rigid-ion Morse (force field) run on AlCu2O4Sc (P-6m2, No. 187), under biaxial strain of +1.5% in the (11-20) plane finished: energy relative to the unstrained cell = 6.315 meV/atom, mean in-plane stress, positive in tension = 6.242 GPa
DFT-PBEsol run on BiNbO6Pb2 (Pmm2, No. 25) (remark: doubtful) finished: hole mass (harmonic mean over directions) = 1.507 m_e
DFT-PBEsol run on C3N4Zr7 (C2/m, No. 12), under biaxial strain of +1.6% in the (001) plane finished: density of states within about 0.4 eV of the Fermi level = 0.273 states/eV per atom
SCC-DFTB+LJ (tight binding) run on C, 2D slab, under an in-plane biaxial strain of -0.8% finished: energy relative to the unstrained cell = 5.975 meV/atom, mean in-plane stress, positive in tension = -4.588 N/m
DFT-r2SCAN run on TiSiO4 (F-43m) (remark: doubtful: it includes the strain energy of another functional's geometry) finished: formation energy = -3.12 eV per atom
DFT-PBEsol run on ZnSiO3 (Ibam), +0.5% uniaxial strain along [010] finished: electron effective mass = 0.46 electron masses
MS2 run on Cd2CoMgO4 (R3m, No. 160) (remark: not the ground state) finished: largest spin moment on one atom = 2.598 μB
r²SCAN+rVV10 run on Ge2HfO8Si (Pm, No. 6), under biaxial strain of +1.6% in the (001) plane (remark: doubtful: it includes the strain energy of another functional's geometry) finished: energy relative to the unstrained cell = 9.081 meV/atom